Simulation summary

Within PBEsol, LaYCu2O2Te2 [P4mm] is found to have a formation energy from the elements of -1.88 eV per atom.

BiSbTe₃ [Cm, No. 8] was studied in PET-OMAD-S+D3(BJ) (machine-learned potential), where its formation energy from the elements equals -0.14 eV per atom.

Within TM, Ag₂Cu₃Ir [P2/m, No. 10] is found to have a formation energy from the elements of 0.19 eV per atom.

Within PET-OMAD-S (machine-learned potential), CdHg₄SSe₄ [I4̄m2, No. 119] is found to have a formation energy from the elements of -0.27 eV per atom.

Within MACE-MPA-0 (machine-learned potential), Mg₅Pd [P4/mmm, No. 123] is found to have a formation energy from the elements of -0.25 eV per atom.

F₅HgNa₂ [P4/mmm, No. 123] was studied in PBEsol, where its formation energy from the elements equals -1.72 eV per atom.

Within r2SCAN+rVV10, Be3Zn2Se5 [R3m] is found to have a formation energy from the elements of -0.86 eV per atom.

Al₂Ga₂InN₅ [Imm2, No. 44] was studied in LDA (remark: doubtful: it includes the strain energy of another functional's geometry), where its formation energy from the elements equals -1.03 eV per atom.

Within r2SCAN, C₂GaNiW₄ [P6̄m2, No. 187] is found to have a formation energy from the elements of 0.15 eV per atom.

Ba2Ga3Si [P6/mmm] was studied in MS-B86bl, where its formation energy from the elements equals -0.49 eV per atom.

Within SOGGA, HfOTi₂ [Cmmm, No. 65] (remark: doubtful: it includes the strain energy of another functional's geometry) is found to have a formation energy from the elements of -1.52 eV per atom.

MgTlO6I [P312] was studied in revTPSS, where its formation energy from the elements equals -0.99 eV per atom.

AlO₄Pt [Cmmm, No. 65] was studied in PBEsol, where its formation energy from the elements equals -1.57 eV per atom.

Within HSE06+D3(BJ), Au2Bi2O2SSe [P4mm] (remark: doubtful: it includes the strain energy of another functional's geometry) is found to have a formation energy from the elements of -0.56 eV per atom.

Within AM05, Pb3Ge2Sn [Imm2] is found to have a formation energy from the elements of 0.26 eV per atom.

AsB₆P₂Sb₃ [P3m1, No. 156] was studied in MS1, where its formation energy from the elements equals 0.14 eV per atom.